formula & case & functional & remark & result \\
\hline
gaseous Ag(MeCp) & name: (methylcyclopentadienyl)silver & CCSD(T)//ωB97X-D3(BJ) & not checked against measurements & vertical ionization potential 7.40 eV; adiabatic IP 7.03 eV; E(neutral) − E(anion) with both at the neutral equilibrium geometry 1.13 eV; AEA 1.27 eV; negative-ion vertical detachment energy 1.52 eV \\
gaseous AsCl2(NEt2) & name: dichloro(diethylamino)arsine & CCSD(T)//ωB97X-D3(BJ) & not checked against measurements & vertical ionization potential 8.96 eV; AEA 1.28 eV; negative-ion vertical detachment energy 3.00 eV \\
gaseous Co(EtCp)(OH) & name: (ethylcyclopentadienyl)(hydroxo)cobalt & r2SCAN-D4//ωB97X-D3(BJ) & not checked against measurements & vertical ionization potential 7.60 eV; E(neutral) − E(anion) with both at the neutral equilibrium geometry 0.86 eV; AEA 1.07 eV; negative-ion vertical detachment energy 1.15 eV \\
gaseous TiCl4(thf) & name: tetrachloro(tetrahydrofuran)titanium & PBE0-D3(BJ)//ωB97X-D3(BJ) & not checked against measurements & vertical ionization potential 10.12 eV; adiabatic IP 9.30 eV; E(neutral) − E(anion) with both at the neutral equilibrium geometry 2.03 eV; AEA 2.55 eV; negative-ion vertical detachment energy 2.96 eV \\